Calculations on PdCd (space group Pnma) with r2SCAN yield an a-axis lattice constant of 5.137 angstrom, a length of lattice vector b of 4.682 angstrom, a lattice parameter c of 5.663 angstrom, a crystallographic density Dx of 10.67 g/cm³ and an average nearest-neighbor distance of 2.812 angstrom. With HSE06, we obtain for BePbCd2S4 (space group I-42m) a crystallographic density Dx of 4.979 g/cm³, an average nearest-neighbor distance of 2.323 angstrom, an a-axis lattice constant of 6.023 angstrom, a lattice parameter c of 10.47 angstrom and an average distance between Cd and its 4 nearest neighbours of 2.557 angstrom. Calculations on LiBaSb (space group P-6m2) with r2SCAN yield a calculated energy band gap of 1.0 eV. Calculations on Nb3Mo3IrAl (space group R3) with PBEsol yield a GH of 94.30 GPa, a Young's modulus (Voigt–Reuss–Hill average) of 249.4 GPa, a c11 of 353.8 GPa, a c12 of 168.4 GPa, a c13 of 180.5 GPa and a c33 of 337.1 GPa. Calculations on AlInB2PAs3 (space group Cm) with r2SCAN yield a crystallographic density Dx of 4.685 g/cm³, an average nearest-neighbor distance of 2.177 angstrom, an a-axis lattice constant of 13.43 angstrom, a length of lattice vector b of 3.708 angstrom, a lattice parameter c of 6.578 angstrom and an angle between the a and c axes of the conventional cell of 114.9 °. With MS-PBEl, we obtain for Y2CoPtB (space group P4/mmm) a ΔHf of -0.4 eV atom⁻¹. Calculations on Ti3Cu2 (space group I4/mmm) with PBEsol (remark: doubtful) yield a ρab (phonon-limited, 300 K) of 83.77 μΩ·cm, a c-axis resistivity due to electron-phonon scattering at 300 K of 170.5 μΩ·cm, a λ of 1.731 and a 300 K electron mean free path of 1.182 nm. With rev-vdW-DF2, we obtain for Hf2WAg (space group P4/mmm) a ΔHf of -0.1 eV atom⁻¹. With r2SCAN, we obtain for Y6P3Te2S (space group C2/m) a ΔHf of -1.9 eV atom⁻¹. With r2SCAN, we obtain for Zr2InC MAX phase an a-axis lattice constant of 3.363 angstrom, a lattice parameter c of 15.04 angstrom, a crystallographic density Dx of 6.976 g/cm³ and an average nearest-neighbor distance of 2.522 angstrom. In the lab, Zr2InC (P63/mmc) shows a = 3.34, c = 14.91 Å (MAX phase) and a density of 7.1 g/cm³ (theoretical density from lattice parameters). Calculations on LaSeO3H (space group P21/m) (constrained to the LaSeO3F lattice) with HSE06 (remark: without LO-TO splitting) yield a top zone-centre optical mode of 1085 1/cm. Calculations on CdSbAs (space group P3m1) with PET-OMAD-S (machine-learned potential) yield a c44 of 24.25 GPa, a Poisson's ratio (Voigt–Reuss–Hill average) of 0.330, a longitudinal sound velocity vl (polycrystalline) of 2.975 km/s, a transverse elastic wave velocity in the polycrystal of 1.499 km/s and a Debye characteristic temperature from elastic data of 172.7 K. Calculations on GaAl3As2Sb2 (space group Cm) with PBEsol+D3(BJ) yield a me* of 0.11 mₑ. Calculations on ZnPb3S3Se (space group R3m) with r2SCAN yield a ΔHf of -0.6 eV atom⁻¹. With SevenNet-0 (machine-learned potential), we obtain for Al4BAs5 (space group R3m) a ΔHf of -0.3 eV atom⁻¹. Calculations on Sb3Al2P3As2 (space group Imm2) with HSE06 yield a cell volume per atom of 26 Å³/atom.